DFT results

Ga3PSb2 (space group P3m1), (11-20) surface, 4.2 Å film
functional: DFT-PBEsol
average nearest-neighbor distance ⟨dNN⟩: 2.452 Å
slab thickness between the outermost nuclei: 2.931 Å
minimum distance between any two atoms: 2.295 Å

Sr5N2SeS (space group Cm)
functional: PET-MAD-S 1.6 (machine-learned potential)
ΔHf: -1.4 eV/atom

CaBa5As6 (space group Amm2, no. 38)
functional: PET-OMat-S (machine-learned potential)
average volume per atom: 35 Å3/atom

Al7P3As4 (space group R3m, no. 160)
functional: DFT-r2SCAN
theoretical largest energy gap near the Fermi level: 1.723 eV
theoretical energy of the lowest unoccupied state relative to the highest occupied state: 1.723 eV

W5NbTa2 (space group P-4m2, no. 115)
functional: DFT-HSE06
electronic density of states near the Fermi level (within about 0.4 eV): 0.463 states/eV per atom

AlIn2N2As (space group Imm2, no. 44)
functional: DFT (LDA)
electronic density of states near the Fermi level (within about 0.2 eV): 0.044 states/eV per atom

VTi3C2P2 (space group P3m1, no. 156)
functional: DFT-r2SCAN
ΔHf: -1.1 eV/atom

(010)-oriented Ag3AuLa3 surface (space group Imm2, no. 44), film thickness 9.4 Å
functional: DFT-r2SCAN
WF: 3.2 eV

(001)-oriented AlTi2O5 surface (space group Cmcm, no. 63), film thickness 9.7 Å
functional: DFT (LDA)
WF: 3.4 eV

Pt4VS3Se7 (space group Cm, no. 8)
functional: r²SCAN+D3(BJ)
electronic density of states near the Fermi level (within about 0.4 eV): 0.262 states/eV per atom
spin polarization around the Fermi energy: 41.26 %
max. atomic spin moment ms: 1.673 Bohr magnetons

(001)-oriented beta-zinc molybdate surface, film thickness 9.7 Å
functional: DFT-r2SCAN
IP: 8.1 eV

PbSrTeO6 (space group P312, no. 149), neutral hydrogen interstitial defect (H_i), 27-site supercell, all Δμ = 0 relative to the elemental phases
functional: DFT-PBEsol
defect formation energy: -0.3 eV

(110)-oriented AlRhRuSi surface (space group F-43m, no. 216), film thickness 8.3 Å
functional: vdW-DF3-opt1
remark: doubtful: it includes the strain energy of another functional's geometry
surface energy per unit area: 1.8 J m⁻²

Al4Ga2AuLa (space group P4/mmm, no. 123), mercury dopant on a gallium site (HgGa), 1-in-8 replacement
functional: DFT-r2SCAN
lattice constant a: 4.362 Å
length of lattice vector c: 8.225 Å
doped-site bond distance d_avg, averaged over the 5 nearest neighbours: 2.614 Å
relative variation of the volume per atom: 0.860 %

(110)-oriented WVGeSi3 surface (space group P4mm, no. 99), film thickness 9.0 Å
functional: r²SCAN+SOC
WF: 4.3 eV

NaBiHf2O6 (space group C2/m), Lu substituting for Hf, 1 in 6
functional: DFT-r2SCAN
lattice constant a: 10.89 Å
unit cell dimension b: 5.744 Å
length of lattice vector c: 5.511 Å
doped-site bond distance d_avg, averaged over the 5 nearest neighbours: 2.170 Å
relative variation of the volume per atom: -4.270 %